Computed values

Calculations on the (100) facet of Nb3Si2 [P4/mbm, #127] (6.7 Å thick layer) with PBEsol yield an E_vac − EF of 4.37 eV. With HSE06, we obtain for the (100) facet of FrAgF5 [C2/m, #12] (13.3 Å thick layer) an E_vac − EF of 9.03 eV. Calculations on the (110) facet of RuPdP [F-43m, #216] (9.8 Å thick layer) with optB88-vdW yield an E_vac − EF of 4.87 eV. With HSE06, we obtain for the (001) facet of CaNi4Ge6 [I-42m, #121] (8.7 Å thick layer) an E_vac − EF of 4.51 eV. Calculations on the (100) facet of VCoNi2Si5 [Imm2, #44] (3.8 Å thick layer) with PBEsol yield an E_vac − EF of 4.65 eV. With PBEsol, we obtain for a (101) film of MoSi2 (about 12 Å thick, with As for the outermost Si) an E_vac − EF of 4.74 eV. Calculations on the (100) facet of LaNi2SnP [P4/nmm, #129] (8.5 Å thick layer) with r²SCAN yield an E_vac − EF of 3.95 eV. With TM, we obtain for the (100) surface of Sc2Co2Si [Immm] (7.5 Å film) an E_vac − EF of 3.78 eV. With SG4, we obtain for the (10-11) facet of Pt2Sn3 [R-3c, #167] (8.3 Å thick layer) an E_vac − EF of 4.27 eV. Calculations on the (10-11) surface of Ir2Pd3 [R-3m] (9.4 Å film) with r²SCAN yield an E_vac − EF of 5.03 eV. Calculations on the (100) facet of NiSe [P42/mnm, #136] (9.6 Å thick layer) with HSE06 yield an E_vac − EF of 5.68 eV. Calculations on the (11-20) facet of PtFeO2 [R-3m, #166] (8.3 Å thick layer) with PBEsol (remark: doubtful) yield an E_vac − EF of 4.63 eV. With r²SCAN, we obtain for the (110) facet of V5Mo4 [I4/mmm, #139] (6.4 Å thick layer) an E_vac − EF of 4.80 eV. Calculations on the (100) facet of BaCoSi2 [Pmmn, #59] (7.7 Å thick layer) with r2SCAN+rVV10 yield an E_vac − EF of 2.92 eV. Calculations on the (010) facet of NiCu2Sn4 [C2/m, #12] (8.2 Å thick layer) with vdW-DF2 yield an E_vac − EF of 4.42 eV. Calculations on the (100) facet of BaAuZnGa2 [I-4m2, #119] (4.6 Å thick layer) with PBEsol yield an E_vac − EF of 3.44 eV. With PBEsol, we obtain for the (100) surface of TbCuSb2 [P4/nmm] (8.6 Å film) an E_vac − EF of 4.04 eV. With r²SCAN, we obtain for the (010) facet of Y2NiSi2 [C2/m, #12] (8.3 Å thick layer) an E_vac − EF of 3.64 eV. Calculations on the (100) facet of Fe2MnGeN [I4/mcm, #140] (7.7 Å thick layer) with r²SCAN (remark: not the ground state; doubtful) yield an E_vac − EF of 4.04 eV. With HSE06, we obtain for a (010) film of In5P2Sb3 (about 9 Å thick (on the ordered crystal's own axes), with Ga for the outermost In) an E_vac − EF of 4.64 eV. Calculations on the (100) facet of TiPd2Sn [I4/mmm, #139] (4.3 Å thick layer) with rev-vdW-DF2 yield an E_vac − EF of 4.39 eV. Calculations on a (11-20) film of BaAgSi (about 11 Å thick (on the ordered crystal's own axes), with Cu for the outermost Ag) with vdW-DF3-opt1 yield an E_vac − EF of 3.22 eV. Calculations on the (100) facet of IrCu [C2/m, #12] (10.7 Å thick layer) with r²SCAN yield an E_vac − EF of 5.17 eV. With vdW-DF-C09, we obtain for the (100) facet of LaHfNbN3 [P21/m, #11] (5.6 Å thick layer) an E_vac − EF of 2.33 eV. With r²SCAN, we obtain for the (001) facet of IrBiP [P21/c, #14] (8.8 Å thick layer) an E_vac − EF of 4.59 eV. Calculations on the (010) facet of Hf2TiMoN2 [Amm2, #38] (11.2 Å thick layer) with HISS yield an E_vac − EF of 3.75 eV. With r²SCAN, we obtain for the (001) facet of CaMg4Au2 [P42/mnm, #136] (8.9 Å thick layer) an E_vac − EF of 3.56 eV. Calculations on the (11-20) facet of Ti2PtNiAl2 [P-6m2, #187] (6.5 Å thick layer) with HISS yield an E_vac − EF of 4.84 eV. Calculations on the (101) facet of Y2ScTe2 [P4/mbm, #127] (12.4 Å thick layer) with r2SCAN+SOC yield an E_vac − EF of 3.26 eV. Calculations on a (100) film of CaLa2Pd (about 11 Å thick (on the ordered crystal's own axes), with Sr for the outermost Ca) with PBEsol yield an E_vac − EF of 2.68 eV. With r2SCAN+rVV10, we obtain for the (100) facet of Ag2In3 [C2/m, #12] (13.5 Å thick layer) an E_vac − EF of 4.12 eV. Calculations on the (110) surface of MoMn2Al [Fm-3m] (4.1 Å film) with PBEsol+SOC (remark: doubtful) yield an E_vac − EF of 4.51 eV.